[r²SCAN+rVV10//rev-vdW-DF2] decomposition of surface-bound Ir(CH2CHCHCH2) to surface-bound Ir(CH2CHCHCH) and hydrogen adatom on Ir(100) (remark: this method puts whole depositions too far uphill): ΔrE for separately adsorbed species = -0.20 eV